First-principles data

- MoRuIrO6 [P3m1, No. 156], (0001)-plane biaxial strain: -0.5%: mBEEF volume per atom 9.6 Å³/atom
- ordered CaRu2GeAs0.5P0.5 [Amm2, No. 38]: HSE06 volume per atom 17.3 Å³/atom